* Ru(acac)2(CO)2 adsorbed on Ru(0001) precovered with 7.5 O per nm², 1.59 nm² cell, acac: acetylacetonate: optB88-vdW//rev-vdW-DF2 (remark: the same calculation in rev-vdW-DF2 missed its lab check on clean surfaces) energy of adsorption (negative = exothermic) -1.96 eV, change in adsorption energy relative to the clean surface (positive = weaker binding) 0.80 eV
* amorphous In-Ga-Zn-O (In:Ga:Zn = 2:3:1), Ga atom (bonded to 4 O; 3.83 Å from the defect) at an O vacancy holding one H (charge -1; as H on metal; the missing O was bonded to 2 In, 1 Ga and 1 Zn; nearest metals In at 1.7 Å, Zn at 2.2 Å, Ga at 2.3 Å, In at 3.1 Å and Ga at 3.4 Å): LAK on r2SCAN geometries (remark: such values missed their lab check; a learned potential made the glass; it may ionize in a larger cell; metals trap two of the electrons, and in HSE06 such forms are almost never as stable as charge +1) ⁷¹Ga C_Q -16.0 MHz
* polar orthorhombic (Pca21) HfO2 with Mg on 6.25% of the cation sites and compensating vacancies on 3.12% of the O sites, (111) film at +2% biaxial strain, one quasi-random Hf30Mg2O62 cell, uniform polarization reversal with the polar and spacer layers swapping roles: r2SCAN+rVV10 (remark: another path to the same state is lower) transition-state cell volume normalised by the number of cation sites 35.03 Å3, theoretical VBM–CBM gap (at the transition state) 4.32 eV
* Al(CH3)3 on Al-terminated Al3Ta(110) with 3.6 preadsorbed N(CH3)2 per nm², slab area 1.4 × 10⁻¹⁴ cm² per cell: optB88-vdW//rev-vdW-DF2 (remark: the same calculation in rev-vdW-DF2 missed its lab check on clean surfaces; it may split as it lands; an adsorbed state may be short-lived; it binds differently on the clean surface) change in adsorption energy relative to the clean surface (positive = weaker binding) 0.44 eV
* Hf-site Zn near the a-HfO2/a-InGaZn4O7 interface, 5.9 Å deep into the amorphous HfO2 from interface 1, 6-fold coordinated by O, Fermi level at a-InGaZn4O7 VBM, hcp Zn and hcp Hf as references: DFT-HSE06 (remark: one site in one model; a hybrid's energy for a metal is a doubtful reference; not checked against measurements) formation energy of the -1 charge state 11.56 eV, formation energy of the -2 charge state 12.90 eV
* 4H-SiC in P63mc, Be on Si's site next to interstitial H, 4H polytype, charge 0, spin 1/2, on the quasi-cubic site of Si, about C1 symmetry, nucleus: Si with 4 C at 1.87 to 1.92 Å, 1.87 Å from the atom with the most spin: DFT-HSE06 net spin within the atom's Voronoi cell 0.003 electrons, s contribution to the site's PAW-sphere spin magnetisation -0.003 electrons, p-orbital spin population in the atom's PAW sphere -0.001 electrons, d-projected spin magnetization within the atom's PAW sphere 0.008 electrons
* Ga7AlAs8 in F-43m, Ta on Al's site, an ordered alloy, with the pure elements as reservoirs: r2SCAN with HSE06 band edges (remark: not checked against measurements) formation energy with the Fermi level at midgap 2.61 eV, stable charge state q at midgap EF 0.00 e
* bare (100)-oriented germanium surface with asymmetric dimers in a primitive (2×2) pattern, C atom (in C4H10AlO; bonded to 3 H and C; one of 2 alike) of the adsorbed product of the step AlMe2(OiPr) → AlMe(OiPr)* + Me*, θ = 0.78 nm⁻²: HSE06 ΔSCF on r2SCAN+rVV10 geometries (remark: not checked against measurements; the product may have lower forms) shift in carbon 1s binding energy from that of carbon bonded to 3 H and one C in gaseous dimethylaluminium isopropoxide -0.38 eV
* reaction cyclo[CH2CH2CH2CHCHCH]* → chd* + H* on Al/Ru-terminated RuAl(110), chd: 1,3-cyclohexadiene: optB88-vdW//rev-vdW-DF2 (remark: not checked against measurements) reaction energy with each species adsorbed separately -0.34 eV
* clean α-Al2O3(0001) slab, intact adsorbed Ta(NtBu)(NEt2)3, θ = 0.73 nm⁻²: r2SCAN on r2SCAN+rVV10 geometries (remark: partly dissociated, with a bond stretched by over 18%) vacuum-level shift upon adsorption (vs. the adsorbate-free surface) -0.80 eV
* amorphous Ga-Zn-O with Ga:Zn = 1:2, Zn atom (bonded to 4 O; 3.26 Å from the defect) at an O vacancy (charge 0; the missing O was bonded to 4 Zn; nearest metals Zn at 1.7 Å, Zn at 1.8 Å, Zn at 2.0 Å, Zn at 3.1 Å and Zn at 3.3 Å): DFT-r2SCAN (remark: not checked against measurements; a learned potential made the glass; with the core hole its sign may differ) initial-state ΔBE(Zn 1s) vs. the Zn mean in the defect-free film -0.27 eV, defect-induced initial-state shift in the Zn 1s binding energy of the same atom 0.16 eV
* α-cristobalite SiO2(101) surface with 4.9 single silanol groups per nm², band of the rock of CH3 bonded to Si (mixed with the antisymmetric Si-C stretch of CH3 bonded to Si; the 2nd highest in wavenumber of 3 such; 2 modes per cell) at the reacting site before the step O-SiMe3* + ZrCl4 → O-ZrCl3* + SiMe3Cl (earlier: SiMe3(NMe2) binds at O-H and loses NMe2 as HNMe2), computational cell 1.6 nm² in area: r2SCAN+rVV10 (remark: not checked against measurements) infrared intensity I⊥ (per cell, field perpendicular to the surface plane) 0.2 km/mol
* vapor-phase Cr(CO)5(PH3) splitting into neutral Cr(CO)4(PH3) and CO fragments: r2SCAN-D4//ωB97X-D3(BJ) (remark: not checked against measurements) dissociation energy at 0 K 1.96 eV
* monoclinic hafnium dioxide in P21/c, No. 14, complex formed by silicon on the hafnium site and yttrium on the hafnium site (Si_{Hf}–Y_{Hf}), charge 0, spin 1/2, about C1 symmetry, nucleus: Hf with 7 O at 2.02 to 2.32 Å, 2.12 Å from the atom with the most spin: DFT-HSE06 (remark: a lower, rearranged state exists) net spin within the atom's Voronoi cell -0.002 electrons, d-projected spin magnetization within the atom's PAW sphere -0.002 electrons
* hexagonal molybdenum monophosphide in P-6m2, No. 187, lanthanum on the molybdenum site (La_{Mo}): optB86b-vdW on r2SCAN geometries (remark: not checked against measurements) defect formation energy of dissolved La, chemical potentials fixed by bulk La and bulk Mo 2.55 eV
* amorphous In-Ga oxide (In:Ga = 1:1), O atom (bonded to 2 In and 1 Ga; 3.89 Å from the defect) at an O vacancy (charge +2; the missing O was bonded to 1 In and 2 Ga; nearest metals Ga at 1.9 Å, Ga at 2.1 Å, In at 2.4 Å, In at 3.4 Å and In at 3.6 Å): DFT-r2SCAN (remark: not checked against measurements; a learned potential made the glass; without the cell's charged background, about 0.2 eV higher per unit of positive charge; with the core hole its sign may differ) initial-state ΔBE(O 1s) vs. the O mean in the defect-free film 0.07 eV, defect-induced initial-state shift in the O 1s binding energy of the same atom 0.06 eV